According to r²SCAN with HSE06 band edges, an Ag antisite on the Cu site in In<sub>2</sub>CuAgS<sub>4</sub> (space group No. 121) (growth conditions giving the lowest defect formation energy) has a formation energy in the 0 charge state with the Fermi level at the valence band maximum of 0.18 eV.